Simulation summary

At the PBEsol level, monoclinic C2GeSi9 (Pm, No. 6) (+1% uniaxial strain along [100]) shows a cell length a of 6.333 Å, a lattice constant b of 3.534 Å, a lattice parameter c of 8.758 Å, a ρ of 2.960 g cm⁻³, a mean nearest-neighbour distance of 2.089 Å and a shortest C nearest-neighbour distance of 1.915 Å.
According to PBEsol, trigonal AlN2Sc (P3m1, No. 156) (at 15 GPa) has a cell length a of 3.435 Å, a lattice parameter c of 4.232 Å, a ρ of 3.838 g cm⁻³, a mean nearest-neighbour distance of 1.983 Å, a shortest Sc nearest-neighbour distance of 1.983 Å and a distance from scandium to the furthest atom in its first coordination sphere of 2.115 Å.
At the PBEsol level, tetragonal PdRh (P4/mmm, No. 123) shows a N(E) within ~0.2 eV of E_F of 1.780 states/eV per atom and an average v_F of 3.520 10⁵ m/s.
At the HSE06@PBE level, orthorhombic GeO4Zr (Cmmm, No. 65) shows a theoretical bandgap energy of 3.1 eV.
According to PBEsol, trigonal CHfN2Ti2 (P3m1, No. 156) has a volume of 10 Å³ per atom.
According to PET-OMat-S (machine-learned potential), trigonal Al2AsGaSb2 (P3m1, No. 156) has an incompressibility of 50 GPa.
According to WC, monoclinic MgO6Zn5 (Cm, No. 8) has a theoretical direct band gap of 1.062 eV.
According to PBEsol, orthorhombic AuCo2Mn (Pmm2, No. 25) has a theoretical bandgap energy of 0.0 eV.
According to GW (G0W0 from PBE), monoclinic NbO5V (Cm, No. 8) (+3% biaxial strain in the (001) plane) has a theoretical direct band gap of 3.400 eV.
At the MACE-MPA-0 (machine-learned potential) level, Sr3HfTi2O9 (Cmmm) (-1% biaxial strain in the (001) plane) shows a volume of 13 Å³ per atom.
According to PBEsol, hexagonal BaPtSb (P-6m2, No. 187) has a volume of 29 Å³ per atom.
At the PET-OMat-S+D3(BJ) (machine-learned potential) level, In3GaSe3S (P3m1) (-1.6% biaxial strain in the (0001) plane) shows an elastic strain energy of 3.971 meV per atom and a ⟨σ_∥⟩ (tension positive) of -1.520 GPa.
At the r²SCAN level, rhombohedral GaInO3 (R3c, No. 161) shows a VRH shear modulus G of 81.54 GPa, a Young's modulus (Voigt–Reuss–Hill average) of 213.5 GPa, an elastic tensor component C11 of 347.2 GPa, an elastic tensor component C12 of 167.3 GPa and an elastic tensor component C13 of 108.0 GPa.
At the r²SCAN level, TaMoIrCo5 (Amm2) (+3% biaxial strain in the (001) plane, other dimensions held) (remark: doubtful) shows a N(E) within ~0.2 eV of E_F of 0.782 states/eV per atom, a degree of spin polarisation around E_F of -24.43 % and a maximum spin magnetic moment on a single atom of 1.365 μB.
At the r²SCAN level, orthorhombic Li2NO2P (Cmc2_1, No. 36) (+2% biaxial strain in the (010) plane) shows a volume of 10 Å³ per atom.
At the PBE level, orthorhombic B4ScTa (Pmmm, No. 47) (on the lattice of ScVB4) shows a mean nearest-neighbour distance of 1.976 Å and an avg. NN distance at the Ta site (12 neighbors) of 2.406 Å.
According to PBE, trigonal N6W5Zr (P-31m, No. 162) (+0.5% uniaxial strain along [1-100]) has a N(E) within ~0.4 eV of E_F of 0.435 states/eV per atom, an elastic strain energy of 0.309 meV per atom and a uniaxial stress (+ tensile, − compressive) of 1.952 GPa.
At the r²SCAN level, cubic BiCdLi (F-43m, No. 216) (remark: without LO-TO splitting) shows an ω_max(Γ) of 220 cm-1.
According to MACE-MPA-0 (machine-learned potential), hexagonal GePd6Si2 (P-62m, No. 189) has an incompressibility of 166 GPa.
According to MACE-MPA-0 (machine-learned potential), trigonal CrMoNb (P3m1, No. 156) has an incompressibility of 243 GPa.
At the SevenNet-l3i5 (machine-learned potential) level, V2TaMoO8 (Cmmm) (-0.75% uniaxial strain along [100]) shows an elastic strain energy of 0.023 meV per atom and a uniaxial stress (+ tensile, − compressive) of -0.454 GPa.
At the PBEsol level, monoclinic AgCu4Pt (Pm, No. 6) (+1% biaxial strain in the (001) plane) shows a volume of 13 Å³ per atom.
At the CHGNet 0.3.0 (machine-learned potential) level, tetragonal AlBi2O6Y (P4/mmm, No. 123) (remark: without LO-TO splitting) shows an ω_max(Γ) of 807 cm-1.
According to HSE06, tetragonal O6Pb2SbSc (P4/mmm, No. 123) (at 4 GPa) has a theoretical bandgap energy of 3.4 eV.